Simulation summary

LAK ΔSCF on r²SCAN geometries gives the nearest metal to an H on metal at interstitial H (charge -1) in a-InGaZnO4 cooled at a rate of 270 × 10¹² K/s (remark: not checked against measurements; a learned potential made the glass; some sites aren't minima in HSE06; some sites include a lasting rearrangement of the glass; most sites probably have a lower form) a 1σ of the Zn 2p CLS (N = 14 sites with Zn as that atom) of 0.35 eV.

HSE06-D3(BJ)//r²SCAN+rVV10 gives the reaction O-H* + HfCp2Cl2 → O-Hf(C5H5)2Cl* + HCl (HfCp2Cl2 = dichlorobis(cyclopentadienyl)hafnium) on methylated amorphous SiO2 (a model of SiOCH), with 2.8 Si-CH3 and 1.4 OH per nm² (1.45 nm² cell) (remark: r2SCAN+rVV10 missed its lab check on barriers; one patch of a glass that a learned potential made; the slab may have a lower form) an activation energy E_a referenced to the adsorbed state of 0.69 eV and a transition-state level, with the zero of energy at the separated reactants of -0.36 eV.

r²SCAN+rVV10 predicts that a full inhibitor layer of pivalic acid (bound by tBuCOOH + OH* → C5H9O2* + H2O) on amorphous HfO2 with 6.7 OH/nm² (1.19 nm² supercell, coverage of 3.3 molecules/nm²) (remark: one patch of a glass that a learned potential made) has an average length of the C–Hf bonds anchoring the molecules to the surface of 2.63 angstrom, an average length of the O–Hf bonds anchoring the molecules to the surface of 2.28 angstrom, a mean fragment charge (Bader) for the largest adsorbed piece of a molecule of -0.75 e and a change in the cell's dipole moment from the uninhibited surface (positive if its positive end points outward) of 0.44 e Å.